Computed values

r²SCAN run on interstitial H near the interface of SiO2 on relaxed Si0.25Ge0.75(001), 0.4 Å into the Si0.25Ge0.75 from interface 1, bonded to 2 Si at charge +1, bonded to 1 Si at charge -1 (remark: one site in one model; its rebonding leaves an atom further out short of a bond; the same calculation in HSE06 missed its lab check) finished: (+1/-1) charge transition level above the VBM of Si0.25Ge0.75 = 0.28 eV